DFT results

Task: estimate the HSE06+D3(BJ) result for I6 Mg1 Th1 (P-31m).
Answer: bulk modulus 14 GPa

Task: estimate the PBEsol result for BaMg4Pb2Si (P4/mmm).
Answer: bulk modulus 42 GPa

Task: estimate the rVV10 result for Se4 Sn1 Ti1 (P-3m1).
Answer: bulk modulus 36 GPa

Task: estimate the EAM (force field) result for Cu5 Fe1 Pt2 (I4/mmm) (remark: not the ground state).
Answer: bulk modulus 160 GPa

Task: estimate the PBEsol result for CuSnP2 (I-42d).
Answer: bulk modulus 83 GPa

Q: What does MACE-MPA-0 (machine-learned potential) give for ordered CdSnSe0.5Te1.5 (R3m)?
A: The bulk modulus is 38 GPa.

Q: What does GFN1-xTB (tight binding) give for Pd8Ga (I4/mmm)?
A: The bulk modulus is 139 GPa.

Q: What does PET-OMat-S (machine-learned potential) give for ordered Sn0.75Si0.25O2 (Immm)?
A: The bulk modulus is 181 GPa.

Q: What does optB88-vdW give for Rb3WO3F3 (R3)?
A: The bulk modulus is 38 GPa.

Q: What does HSE06 give for Ir1 Ni1 Si1 (P42/mmc)?
A: The bulk modulus is 237 GPa.

Task: estimate the PET-OMAD-S+D3(BJ) (machine-learned potential) result for Ca2 Ga2 S5 (P-3m1).
Answer: bulk modulus 49 GPa

Q: What does r2SCAN give for Ag2 Fe1 S4 V1 (Amm2) (remark: not the ground state)?
A: The bulk modulus is 66 GPa.

Q: What does SevenNet-0 (machine-learned potential) give for Pb6 Se7 Zn1 (I4/mmm)?
A: The bulk modulus is 34 GPa.

Task: estimate the MACE-MPA-0 (machine-learned potential) result for Cs1 H2 O3 P1 S1 (Cm).
Answer: bulk modulus 17 GPa

Task: estimate the PET-OMAD-S (machine-learned potential) result for Nb3 Ta4 (R-3m).
Answer: bulk modulus 162 GPa

Task: estimate the SevenNet-l3i5 (machine-learned potential) result for Cs5 F4 H1 (C2/m).
Answer: bulk modulus 15 GPa

Q: What does PET-MAD-S 1.6 (machine-learned potential) give for MgLa2Zn3Al4 (P-4m2)?
A: The bulk modulus is 67 GPa.

Task: estimate the HSE06 result for H4 O1 Y2 (R-3m).
Answer: bulk modulus 110 GPa

Q: What does rVV10 give for Ga2Se2S3 (C2/m)?
A: The bulk modulus is 26 GPa.

Task: estimate the PET-MAD-S 1.6 (machine-learned potential) result for Cs2H2S (C2/c).
Answer: bulk modulus 16 GPa

Task: estimate the PET-OMat-S+D3(BJ) (machine-learned potential) result for Ag2 Au1 C6 Li1 Na2 (C2).
Answer: bulk modulus 33 GPa

Task: estimate the PET-OMat-S (machine-learned potential) result for Ni7PdSi4 (I-42m).
Answer: bulk modulus 160 GPa

Task: estimate the PET-OMAD-S (machine-learned potential) result for B2 RhY (Pm-3m).
Answer: bulk modulus 110 GPa

Task: estimate the PBEsol result for Al1 Au1 Se2 (R-3m).
Answer: bulk modulus 68 GPa

Q: What does r2SCAN give for Co1 In2 (I4/mcm) (remark: doubtful)?
A: The bulk modulus is 101 GPa.

Q: What does MACE-MPA-0+D3(BJ) (machine-learned potential) give for Lu1 O4 S3 Sc3 (Amm2)?
A: The bulk modulus is 103 GPa.

Q: What does PBEsol give for Hg1 Se6 Zn5 (P3m1)?
A: The bulk modulus is 62 GPa.

Task: estimate the SevenNet-l3i5 (machine-learned potential) result for ordered ScP0.8As0.2 (Immm).
Answer: bulk modulus 92 GPa

Q: What does r2SCAN give for Mg1 P2 Sn1 (I-42d)?
A: The bulk modulus is 63 GPa.

Task: estimate the MACE-MPA-0 (machine-learned potential) result for ordered Mg0.2Cd0.8O (I-4).
Answer: bulk modulus 96 GPa

Q: What does N12 give for BaSiF6 (Fm-3m)?
A: The bulk modulus is 49 GPa.

Q: What does PET-OMat-S (machine-learned potential) give for Ba1 Ca1 Sb2 Zn1 (Cmc21)?
A: The bulk modulus is 34 GPa.